DFT results

Q: What does HSE06 give for Sr3Mn2ZrO9 in P-3m1?
A: The theoretical smallest direct band-gap energy Eg,dir is 3.32 eV.

Q: What does HSE06 give for C₆H₆MnN₄S₂ in P2₁/c, No. 14?
A: The theoretical smallest direct band-gap energy Eg,dir is 4.47 eV.

Task: estimate the HSE06 result for CuRbICl₆ in C2, No. 5.
Answer: theoretical smallest direct band-gap energy Eg,dir 2.80 eV and bandgap calculated with spin–orbit coupling (SOC) 2.74 eV

Q: What does HSE06 give for C₁₆H₁₀ in P2₁/c, No. 14?
A: The theoretical smallest direct band-gap energy Eg,dir is 2.99 eV and the bandgap calculated with spin–orbit coupling (SOC) is 2.96 eV.

Q: What does HSE06 give for C10H6CuN4O4 in P21/c?
A: The theoretical smallest direct band-gap energy Eg,dir is 3.74 eV.

Task: estimate the HSE06 result for LaCa₂SbO₆ in R3̄, No. 148.
Answer: theoretical smallest direct band-gap energy Eg,dir 6.00 eV, bandgap calculated with spin–orbit coupling (SOC) 5.62 eV and theoretical SOC-corrected minimum direct gap 6.00 eV

Task: estimate the HSE06 result for ScAgKBr₆ in C2, No. 5.
Answer: theoretical smallest direct band-gap energy Eg,dir 1.24 eV

Task: estimate the HSE06 result for BaGaH5 in P21.
Answer: theoretical smallest direct band-gap energy Eg,dir 4.52 eV and bandgap calculated with spin–orbit coupling (SOC) 4.17 eV